Simulation summary

r2SCAN+D4 gives BaAl2Te4 in Cccm an E$_{f}$ of -1.07 eV atom⁻¹.
DFT (PBEsol) gives BeZn2O3 in Imm2 an E$_{f}$ of -1.86 eV atom⁻¹.
SCAN predicts that Cd2Al2Se5 in P-3m1 (remark: doubtful: it includes the strain energy of another functional's geometry) has an E$_{f}$ of -0.78 eV atom⁻¹.
DFT (r2SCAN) gives K1 Na1 S1 in No. 129 an E$_{f}$ of -1.25 eV atom⁻¹.